[HSE06 on r2SCAN geometries] amorphous InGaZnO4, O atom (of a hydroxyl; neighbours Ga at 1.98 Å (which has 5 O), In at 2.21 Å (5 O), In at 2.54 Å (6 O); H at 0.975 Å; 0.98 Å from the defect) at interstitial H (charge +1; as a hydroxyl; nearest metals Ga at 2.5 Å, In at 2.7 Å, In at 2.8 Å, Ga at 3.1 Å and In at 3.1 Å) (remark: such values missed their lab check; a learned potential made the glass): electric quadrupole coupling constant C_Q of the O-17 nucleus = -5.72 MHz, asymmetry parameter η of the electric field gradient tensor = 0.18